crystal & space group & case & functional & largest principal value of the r2SCAN+U BTE lattice thermal conductivity tensor at 500 K [W/m-K] & orientation-averaged κ$_{ph}$ at 500 K with all elements monoisotopic (Boltzmann transport, r2SCAN with a Hubbard U correction) [W/m-K] & four-phonon scattering fraction for heat-carrying modes at 500 K from the Boltzmann transport equation with r2SCAN+U [%] & phonon mean free path at 50% cumulative lattice thermal conductivity at 500 K (BTE, r2SCAN+U) [nm] & a-axis lattice thermal conductivity κ$_{lat}$ at 500 K (r2SCAN+U, phonon BTE) [W/m-K] & b-axis κ$_{L}$ at 500 K from the phonon BTE with r2SCAN+U [W/m-K] \\
\hline
CuRhO2 & P63/mmc & temperature: 500 & r²SCAN+U & 40.04 & 40.13 & 21.8 & 44.4 & 39.33 & 39.33 \\